{"compound": "W(110) (clean surface)", "system": "reaction HfCp(OMe)3 → HfC8H12O3* + H* + H* (in which further bonds part too; HfCp(OMe)3 = (cyclopentadienyl)trimethoxohafnium), 1.13 nm² cell, gas at 10 Pa", "method": "transition-state theory on rev-vdW-DF2//r2SCAN+rVV10", "remark": "this method missed its lab check on sticking probabilities; other bonds change too; with estimated vibrations", "log10 of the reverse rate constant in s⁻¹ (250 °C)": -12.3}
{"compound": "bcc W(110) / D022 Al3Ti(112) junction", "system": "listed from the bottom up, matched at 12:3 surface cells, strained by up to 1.1%, close-packed rows parallel", "method": "LAK + Landauer transport", "remark": "the same calculation in r2SCAN missed its lab check on sharp joins of pure metals; an idealized interface", "specific resistance [fΩ m²]": 2.65, "mean electron reflection probability (incident from the lower W) [%]": 67.9, "mean electron reflection probability (incident from the upper Al3Ti) [%]": 55.1, "Landauer conductance per area [×10¹⁵ S/m²]": 0.2319}
{"compound": "the reaction CH2CH* → CH2C* + H* on Si-terminated TaSi2(10-12)", "method": "r2SCAN+rVV10//rev-vdW-DF2", "remark": "not checked against measurements", "reaction energy (each species adsorbed separately) [eV]": -0.03}
{"compound": "amorphous Ga-Zn oxide (Ga:Zn = 1:5)", "system": "Ga atom (bonded to 4 O; 3.27 Å from the defect) at interstitial H (charge -1; as H on metal; nearest metals Zn at 1.7 Å, Zn at 2.0 Å, Zn at 2.2 Å, Zn at 3.0 Å and Ga at 3.2 Å)", "method": "DFT (r2SCAN)", "remark": "not checked against measurements; a learned potential made the glass; usually not the lowest form at this charge; without the cell's charged background, about 0.2 eV higher per unit of positive charge; with the core hole its sign may differ", "initial-state Ga 1s binding-energy shift (relative to its element's mean in the defect-free film) [eV]": -0.51, "initial-state Ga 1s binding-energy shift (relative to the same atom without the defect) [eV]": -0.21}
{"compound": "amorphous Si3N4 slab bearing 4.3 NH2 and 4.3 NH per square nanometer of surface", "system": "etch step (*N)2SiF2 + HF(g) → (*N)SiF3 + *NH (HF breaking the Si-N back bond; once the site has reacted with 1 HF), at the Si that starts bonded to F at 1.59, F at 1.61, N at 1.73 and N at 1.75 Å, whose 1.73 Å bond breaks, 1.16 nm² cell", "method": "r2SCAN+rVV10", "remark": "its edge-sharing tetrahedra may be unusually reactive; one patch of a glass that a learned potential made; one site of one small amorphous model; the surface is metastable, as it has a lower form", "change in the cell's outward dipole (with the products adsorbed, from the surface before the step) [e Å]": 0.02}
{"compound": "alpha-Al2O3", "space_group": "R-3c", "system": "Ge on Al's site next to interstitial O, charge -3", "method": "DFT (r2SCAN)", "remark": "such values missed their lab check", "initial-state O 1s binding-energy shift from the perfect crystal (one atom 0.4 Å from the defect's centre) [eV]": -2.12, "initial-state O 1s binding-energy shift from the perfect crystal (one atom 1.8 Å from the defect's centre) [eV]": -2.45, "initial-state O 1s binding-energy shift from the perfect crystal (one atom 2.3 Å from the defect's centre) [eV]": -1.85, "initial-state O 1s binding-energy shift from the perfect crystal (one atom 2.5 Å from the defect's centre) [eV]": -1.08, "initial-state O 1s binding-energy shift from the perfect crystal (one atom 2.6 Å from the defect's centre) [eV]": -1.88, "initial-state O 1s binding-energy shift from the perfect crystal (one atom 3.1 Å from the defect's centre) [eV]": -0.88}
{"compound": "La,Al-codoped polar orthorhombic (Pca2_1) HfO2 with La on 3.12% and Al on 3.12% of the cation sites and compensating vacancies on 1.56% of the O sites", "system": "stress-free, one quasi-random Hf30LaAlO63 cell", "method": "r2SCAN+rVV10", "effective coordination number of O": 3.3, "mean bond length of O [Å]": 2.121}
{"compound": "Si-Ge bond breaking by H2O in the water-solvated SiHF2-GeH3 cluster model of SiGe", "system": "3 further explicit waters, in pure water, associative path", "method": "r2SCAN-D4/SMD//B3LYP-D4", "remark": "this method missed its lab check", "Gibbs energy of the reactant complex relative to the separated reactants (25 °C) [kJ/mol]": 20.0, "Gibbs energy of the first transition state relative to the separated reactants (Si-O forms and 2 H transfers, 25 °C) [kJ/mol]": 35.2, "Gibbs energy of the intermediate relative to the separated reactants (adduct, 25 °C) [kJ/mol]": 19.0, "Gibbs energy of the second transition state relative to the separated reactants (Si-Ge breaks and 2 H transfers, 25 °C) [kJ/mol]": 57.1, "Gibbs energy of the product complex relative to the separated reactants (25 °C) [kJ/mol]": -91.1}
{"compound": "non-crystalline In–Ga–Zn oxide with [In]:[Ga]:[Zn] = 3:1:2", "system": "Ga atom (bonded to 5 O at 1.86 to 2.06 Å), defect-free, quenched sample 3", "method": "HSE06 on r2SCAN geometries", "remark": "such values missed their lab check; a learned potential made the glass", "quadrupole coupling C_Q of ⁷¹Ga [MHz]": -18.1}
{"compound": "monoclinic B4C", "space_group": "Cm, No. 8", "system": "point defect Mo_i, with the pure elements as reservoirs", "method": "hybrid DFT (HSE06)", "remark": "a lower state may be missing; a hybrid suits this metal reservoir poorly; not checked against measurements", "formation energy with Fermi level at valence band top (charge -2) [eV]": 12.46}
{"compound": "TaHF3⁻ formation by electron attachment to gas-phase TaHF4 with loss of a neutral fluorine atom", "method": "ωB97M-V//ωB97X-D3(BJ)", "remark": "not checked against measurements", "thermochemical threshold energy at 0 K [eV]": 4.77}
{"compound": "the reaction Mo(CO)6* → Mo(CO)5* + CO* on Mo(110) precovered with 4.6 H per nm²", "system": "1.75 nm² cell", "method": "harmonic transition-state theory on RPBE//rev-vdW-DF2", "remark": "may be too fast, as any rise to the separated fragments isn't counted", "log10 of the forward rate constant in s⁻¹ (200 °C)": 12.6, "log10 of the forward rate constant in s⁻¹ (300 °C)": 12.6, "log10 of the forward rate constant in s⁻¹ (400 °C)": 12.6, "log10 of the reaction probability per collision from the gas (300 °C, if the layer doesn't block it)": 0.0}
{"compound": "gas-phase bond fission of SnBr2I yielding SnBrI + Br", "method": "ωB97M-V//ωB97X-D3(BJ)", "remark": "not checked against measurements", "bond dissociation energy at 0 K [eV]": 1.47}
{"compound": "Si(001) surface with a 2×1 surface unit cell and H termination", "system": "reaction GeCl4(g) + H* → GeCl3* + HCl(g) (exchange with a surface group; the two bonds swap partners) at a surface Si atom, 2.36 nm² cell", "method": "rev-vdW-DF2//r2SCAN+rVV10", "remark": "not checked against measurements", "adsorption energy before reaction (negative if bound) [eV]": -0.32, "reaction energy (from the separated reactants to the separated products) [eV]": -0.36, "reaction energy (from the separated reactants to the adsorbed products, before desorption) [eV]": -0.51, "desorption energy of the gaseous product [eV]": 0.15}
{"compound": "N_O in amorphous In-Ga-Zn-O (In:Ga:Zn = 1:1:2)", "system": "at an O site originally bonded to Ga at 1.83 Å, Zn at 1.95 Å, Zn at 1.97 Å, Zn at 2.05 Å", "method": "HISS", "remark": "a learned potential made the glass; not checked against measurements, and a related check on crystals missed; a single hole may be bound too weakly; one site in one model", "effective correlation energy U [eV]": 0.47}
{"compound": "Zn0.67Mg0.33O (wurtzite, [V_O] = 6.25% of O sites, uncompensated)", "system": "stress-free, one quasi-random Zn32Mg16O45 cell, single domain", "method": "DFT (r2SCAN)", "remark": "not checked against measurements", "piezoelectric constant e33 [C/m²]": 1.29, "piezoelectric constant e31 [C/m²]": -0.52, "piezoelectric constant e15 [C/m²]": -0.35, "piezoelectric constant e31,f of a clamped film [C/m²]": -1.18}
{"compound": "non-crystalline In–Ga–Zn oxide with [In]:[Ga]:[Zn] = 1:4:1", "system": "In atom (bonded to 5 O; 3.41 Å from the defect) at an O vacancy (charge +2; the missing O was bonded to 2 In and 1 Ga; nearest metals Ga at 2.2 Å, In at 2.5 Å, In at 2.6 Å, Ga at 3.1 Å and In at 3.4 Å)", "method": "DFT (r2SCAN)", "remark": "such values missed their lab check, which had only other elements; a learned potential made the glass; the sign means little, as η is near 1", "quadrupole coupling C_Q of ¹¹⁵In [MHz]": -165, "field-gradient asymmetry η": 0.90}
{"compound": "non-crystalline In–Ga–Zn oxide with [In]:[Ga]:[Zn] = 2:1:3", "system": "O atom (bonded to 2 In and 1 Ga; 3.51 Å from the defect) at an O vacancy holding one H (charge -1; as H on metal; the missing O was bonded to 1 In, 2 Ga and 1 Zn; nearest metals Ga at 1.3 Å, In at 1.7 Å, Zn at 2.7 Å, Ga at 3.1 Å and Zn at 3.3 Å)", "method": "DFT (r2SCAN)", "remark": "not checked against measurements; a learned potential made the glass; metals trap two of the electrons, and in HSE06 such forms are almost never as stable as charge +1; without the cell's charged background, about 0.2 eV higher per unit of positive charge; with the core hole its sign may differ", "initial-state O 1s binding-energy shift (relative to its element's mean in the defect-free film) [eV]": -0.33, "initial-state O 1s binding-energy shift (relative to the same atom without the defect) [eV]": -0.46}
{"compound": "amorphous InGaZnO4 of low density (5.53 g/cm³)", "system": "O atom (of a hydroxyl; neighbours In at 2.13 Å (which has 6 O), In at 2.13 Å (5 O); H at 0.972 Å; 0.97 Å from the defect) at interstitial H (charge +1; as a hydroxyl; nearest metals In at 2.6 Å, In at 2.7 Å, Zn at 2.8 Å, Zn at 3.0 Å and In at 3.1 Å)", "method": "DFT (r2SCAN)", "remark": "such values missed their lab check; a learned potential made the glass", "quadrupole coupling C_Q of ¹⁷O [MHz]": -6.60, "field-gradient asymmetry η": 0.82}
{"compound": "perovskite BiScO3", "system": "stress-free, space group R3c", "method": "r2SCAN+rVV10", "remark": "not checked against measurements", "mean bond length of Bi [Å]": 2.366, "shortest bond of Bi [Å]": 2.287, "effective coordination number of Bi": 5.6, "largest displacement of Bi from its ideal site [Å]": 0.75, "mean bond length of Sc [Å]": 2.103, "shortest bond of Sc [Å]": 2.051}
{"compound": "gas-phase reaction Zn(acac)2(OH2) → Zn(acac)2 + H2O", "system": "acac: acetylacetonato", "method": "PBE0-D3(BJ)", "remark": "not checked against measurements; a ligand is only loosely held", "bond dissociation enthalpy at 298 K [kJ/mol]": 22.9, "reaction entropy at 298 K and 1 bar [J/(mol K)]": 121}
{"compound": "gas-phase dissociative electron attachment e⁻ + SiCl(OMe) → Si(OMe) + Cl⁻", "method": "r2SCAN-D4//ωB97X-D3(BJ)", "remark": "not checked against measurements", "thermochemical threshold energy at 0 K [eV]": 1.06}
{"compound": "dissociation of adsorbed CH3C(C)C(CH2)CH3 into adsorbed CH3C(C)C(CH)CH3 and H on Ru(0001)", "method": "rev-vdW-DF2", "remark": "not checked against measurements", "reaction energy (each species adsorbed separately) [eV]": -0.56}
{"compound": "cubic K", "space_group": "Im-3m, No. 229", "method": "r2SCAN + Boltzmann transport with electron-phonon scattering", "remark": "this method missed its lab check on Hall coefficients for a constant mean free path", "ordinary weak-field Hall coefficient at 295 K (negative if electron-like) [×10⁻¹⁰ m³/C]": -4.79, "phonon-limited Hall mobility at 295 K [cm²/(V s)]": 140}
{"compound": "zinc-blende SiGe", "system": "B_Ge–H_i, an ordered alloy, charge 0, C3v symmetry, local vibrational mode: the highest of 6, an asymmetric B-H-Si stretch", "method": "HSE06 at r2SCAN's lattice", "remark": "rough, as the stretch pulls hard on its neighbours", "harmonic wavenumber (64-site cell, one k-point) [cm-1]": 1943}
{"compound": "Hf0.5Zr0.5O2:La (Pca2₁, 6.25% cation-site substitution, 1.56% of O sites vacant for charge balance)", "system": "(111) film at -1% biaxial strain, one quasi-random Hf15Zr15La2O63 cell, single domain, axis 1 the long one and 3 along the polarization as counted from fluorite", "method": "DFT (r2SCAN)", "remark": "not checked against measurements", "elastic constant C44 [GPa]": 87, "elastic constant C55 [GPa]": 76, "elastic constant C66 [GPa]": 111}
{"compound": "H-containing amorphous SiBCN (8 at.% H, simulated as Si28B24N54C8H10)", "system": "one N2 molecule, at one cell's lowest site, centred 2.71 Å from the nearest atom of the undisturbed glass, closest contact N to H 2.45 Å", "method": "PBE0-D3(BJ) on r2SCAN+rVV10 geometries", "remark": "not checked against measurements; the glass is a bond-switching model; for the intact gas, which may also react with the glass", "solution energy (from the free gas, negative if bound) [eV]": -0.19}
{"compound": "amorphous In-Zn mixed oxide with a molar In-to-Zn ratio of 1:5", "system": "Zn atom (neighbours O at 1.95, 2.00, 2.02 and 2.02 Å; nearest metal Zn at 2.74 Å; 2.42 Å from the defect) at interstitial H (charge 0; as H on metal; nearest metals Zn at 1.7 Å, Zn at 1.7 Å, Zn at 2.4 Å, Zn at 2.7 Å and Zn at 2.8 Å)", "method": "HSE06 on r2SCAN geometries", "remark": "a learned potential made the glass; the isotropic part lacks core polarization; this form is never the stable one in HSE06", "isotropic ⁶⁷Zn hyperfine coupling [MHz]": -9.7, "principal ⁶⁷Zn hyperfine value (smallest in size) [MHz]": -9.1, "principal ⁶⁷Zn hyperfine value (middle in size) [MHz]": -9.9, "principal ⁶⁷Zn hyperfine value (largest in size) [MHz]": -10.0}
{"compound": "gas-phase reaction Si3H8 → SiH3SiH2 + SiH3", "method": "RPBE//PBE0-D3(BJ)", "remark": "not checked against measurements", "reaction enthalpy at 298 K [kJ/mol]": 275.6}
{"compound": "aqueous reaction Si(NH2)3-NH2 + H2PO4⁻ (Si–N scission, SiN_x cluster model)", "system": "3 further explicit waters, etchant at 1 mol/L, a second alternative to the lowest path found, associative path", "method": "ωB97M-V/SMD//B3LYP-D4", "remark": "this method missed its lab check; ωB97M-V's Si-N barriers are far below those from measured etch rates", "Gibbs energy barrier at 25 °C (largest rise from the reactants or any minimum reached first) [kJ/mol]": 34.5}
{"compound": "antipolar orthorhombic (Pbca) Hf0.5Zr0.5O2 with Ge on 6.25% of the cation sites", "system": "clamped to the polar phase's (111) plane at +1% biaxial strain, in its own lowest orientation, one quasi-random Hf15Zr15Ge2O64 cell", "method": "DFT (r2SCAN)", "remark": "not checked against measurements", "shortest edge of the pseudocubic cell [Å]": 5.047, "middle edge of the pseudocubic cell [Å]": 5.101, "longest edge of the pseudocubic cell [Å]": 5.261}
{"compound": "amorphous phase of ZrO2", "system": "reaction Zr-O + H2 → Zr-H + H-O of one molecule with one Zr-O bond, at one 2.12 Å bond picked as typical, with the attacked Zr bonded to 7 O, and the leaving O to 3 Zr at angles of 107° and 108° to the bond, before the molecule comes", "method": "r2SCAN+rVV10", "remark": "a learned potential made the glass", "Bader charge of the attacked Zr [e]": 2.68, "Bader charge of the leaving O [e]": -1.30}